* AuSiF6 (space group P-1), at 300 K: r2SCAN+rVV10 median phonon scattering time for heat-carrying modes in the direction of poorest heat conduction 7.3 ps